Simulation summary

DD-r2SCAN run on β-Si₃N₄ in #176, As(Si) center, spin state with total moment 0 μB for defect charge +1 and 1 μB for defect charge 0 (remark: one charge is never the lowest (negative U)) finished: transition level above valence band (+1/0) = 4.23 eV, transition level below conduction band (+1/0) = 2.72 eV
CCSD(T)//ωB97X-D3(BJ) run on the gas-phase abstraction Zn(CH3)2 + OH → Zn(CH2)(CH3) + H2O (remark: the same calculation in ωB97M-V missed its lab check on activation energies; its basis overbinds saddles with such heavy atoms, so the barrier is probably too low) finished: activation enthalpy at 298 K (from separated reactants, doublet path) = -25.6 kJ/mol
r2SCAN on r2SCAN+rVV10 geometries run on OH/H-terminated Si(100)-(2×1) (one of each per dimer, all OH on the same side of the dimer row), O atom (bonded to Mo; one of 2 alike) of intact adsorbed MoO2Cl2, areal coverage of 0.85 per square nanometer (remark: at best metastable, as a reacted form is lower; less sure, as electrons probably drifted into a level that the hole pulls down) finished: Bader charge of O (with the core hole, counting its charge) = -0.60 e, adsorbate's gain of Bader electrons with the core hole (which overstates the charge transfer) = 0.52
LAK ΔSCF on r2SCAN geometries run on amorphous In-Ga-Zn oxide (In:Ga:Zn = 5:1:3), hydroxyl's O at interstitial H (charge -1; with two electrons trapped on metals) (remark: a learned potential made the glass; most sites may ionize in a larger cell; some sites aren't minima in HSE06; most sites include a lasting rearrangement of the glass; most sites are probably less stable than at charge +1) finished: scatter (1σ) of the core-level O 1s binding-energy shift (over 16 sites) = 0.52 eV